Within r²SCAN + one-dimensional multiphonon theory with HSE06 coupling, interstitial H in zinc-blende SiGe (space group F-43m) (an ordered alloy, net spin 0 μB at charge +1 and 1 μB at charge 0, in a metastable form at charge 0) (remark: one charge is never the lowest (negative U); from an extrapolated curve; other routes probably dominate; such values missed their lab check badly, and real capture can be far faster) is found to have a direct multiphonon-emission cross section for conduction-band electron capture at 300 K, q = +1 of 1.1e-14 cm². The In_{Si}-Va_{Si} complex in c-Si (total magnetization (μB): 1 for q = 0, 2 for q = -1) was studied in r²SCAN + one-dimensional multiphonon theory with HSE06 coupling (remark: it has rearranged away from the named sites; the spin is unsure; other routes probably dominate; such values missed their lab check badly, and real capture can be far faster), where its direct multiphonon-emission cross section for conduction-band electron capture at 300 K, q = 0 equals 4.9e-21 cm². A Va_{Si} center in sinoite (N2OSi2) (M_tot = 1 μ_B at q = -1, M_tot = 0 μ_B at q = -2, metastable state at q = -2) was studied in DD-r²SCAN + one-dimensional multiphonon theory with HSE06 coupling (remark: one charge is never the lowest (negative U); from an extrapolated curve; other routes probably dominate; such values missed their lab check badly, and real capture can be far faster), where its σp(T = 300 K) for direct multiphonon capture of a hole at a defect of charge -2 equals 1.5e-20 cm². Within HISS + one-dimensional multiphonon theory with HSE06 coupling, a B_{Si} center in 4H-CSi (at a hexagonal (h) Si lattice site, total spin moment 1 μB in the 0 charge state and 0 μB in the -1 charge state) (remark: the carrier changes its orbital on the way; from an extrapolated curve; near or past the s-wave limit, so it only shows fast capture; such values missed their lab check badly, and real capture can be far faster) is found to have a σp(T = 300 K) for direct multiphonon capture of a hole at a defect of charge -1 of 9.5e-13 cm². Within HSE06 + one-dimensional multiphonon theory, a Sn_{Hf} center in monoclinic HfO2 (space group P21/c) (total magnetization (μB): 0 for q = 0, 1 for q = -1) (remark: one charge is never the lowest (negative U); from an extrapolated curve; near or past the s-wave limit, so it only shows fast capture; such values missed their lab check badly, and real capture can be far faster) is found to have a direct multiphonon-emission cross section for conduction-band electron capture at 300 K, q = 0 of 5.3e-14 cm², a direct multiphonon-emission cross section for conduction-band electron capture at 150 K, q = 0 of 8.1e-14 cm², a direct multiphonon-emission cross section for conduction-band electron capture at 450 K, q = 0 of 4e-14 cm², an electron capture coefficient Cn at 300 K by direct multiphonon capture, initial charge state 0 of 5e-07 cm³/s and an Eσ for electron capture near 300 K, initial charge state q = 0 of -0.02 eV. The B_{Si}-Va_{O} complex in quartz (O2Si) (space group P3221) (M_tot = 0 μ_B at q = +1, M_tot = 1 μ_B at q = 0, metastable state at q = 0) was studied in HISS + one-dimensional multiphonon theory with HSE06 coupling (remark: one vibration describes it poorly; from an extrapolated curve; near or past the s-wave limit, so it only shows fast capture; such values missed their lab check badly, and real capture can be far faster), where its direct multiphonon-emission cross section for conduction-band electron capture at 300 K, q = +1 equals 1.3e-14 cm². Within r²SCAN + one-dimensional multiphonon theory with HSE06 coupling, the Mg_{Zn}-Va_{O} complex in GaInO4Zn (space group P2/m) (cation-ordered structure, O site coordinated by 3 In + 1 Zn (mean distance 2.12 Å), total magnetic moment 0 μB for q = +2 and 1 μB for q = +1) (remark: one charge is never the lowest (negative U); the pair isn't bound at some charges; such values missed their lab check badly, and real capture can be far faster) is found to have a σp(T = 300 K) for direct multiphonon capture of a hole at a defect of charge +1 of 1.1e-21 cm². Within r²SCAN + one-dimensional multiphonon theory with HSE06 coupling, the Va_{O}-Va_{O} complex in monoclinic Ga2O3 (3-fold Ga-coordinated O site (mean distance 1.87 Å) and 3-fold Ga-coordinated O site (mean distance 1.87 Å), total magnetic moment 1 μB for q = +1 and 0 μB for q = 0, metastable configuration for q = +1) (remark: one charge is never the lowest (negative U); other routes probably dominate; such values missed their lab check badly, and real capture can be far faster) is found to have a direct multiphonon-emission cross section for conduction-band electron capture at 300 K, q = +1 of 1.9e-14 cm². A Va_{N} center in wurtzite AlN (space group P63mc) (total magnetization (μB): 0 for q = +1, 1 for q = 0) was studied in DD-r²SCAN + one-dimensional multiphonon theory with HSE06 coupling (remark: from an extrapolated curve; other routes probably dominate; such values missed their lab check badly, and real capture can be far faster), where its direct multiphonon-emission cross section for conduction-band electron capture at 300 K, q = +1 equals 2.6e-17 cm². Within r²SCAN + one-dimensional multiphonon theory with HSE06 coupling, a Se_{O} center in corundum (Al2O3) (total magnetization (μB): 0 for q = +4, 1 for q = +3) (remark: it has rearranged away from the named sites; one charge is never the lowest (negative U); an unsure charge correction; the repulsion is overstated; such values missed their lab check badly, and real capture can be far faster) is found to have a σp(T = 300 K) for direct multiphonon capture of a hole at a defect of charge +3 of 8e-24 cm². Within r²SCAN + one-dimensional multiphonon theory with HSE06 coupling, a N_{Si} center in β-N4Si3 (total magnetization (μB): 1 for q = -2, 0 for q = -3) (remark: the carrier changes its orbital on the way; from an extrapolated curve; other routes probably dominate; depends on where the coupling is taken; such values missed their lab check badly, and real capture can be far faster) is found to have a σp(T = 300 K) for direct multiphonon capture of a hole at a defect of charge -3 of 6e-15 cm². A Ge_{Zr} center in monoclinic O2Zr (total magnetization (μB): 0 for q = 0, 1 for q = -1) was studied in r²SCAN + one-dimensional multiphonon theory with HSE06 coupling (remark: one charge is never the lowest (negative U); from an extrapolated curve; near or past the s-wave limit, so it only shows fast capture; such values missed their lab check badly, and real capture can be far faster), where its direct multiphonon-emission cross section for conduction-band electron capture at 300 K, q = 0 equals 3e-15 cm².